Computed values

Compound	Symmetry	Method	Result
RhPt2	Immm	DFT (r2SCAN)	elastic modulus c44 126 GPa; elastic modulus c55 64.8 GPa; elastic modulus c66 129 GPa
MnFe5	Cmmm	DFT (r2SCAN)	elastic modulus c44 121 GPa; elastic modulus c55 110 GPa; elastic modulus c66 23.4 GPa
hafnium tin sulfide HfSnS₄	C2/m, no. 12	r²SCAN+rVV10	elastic modulus c46 -15.3 GPa
potassium tetrathiophosphate	Pnma, no. 62	r²SCAN+rVV10	elastic modulus c44 11.6 GPa; elastic modulus c55 11.2 GPa; elastic modulus c66 15.5 GPa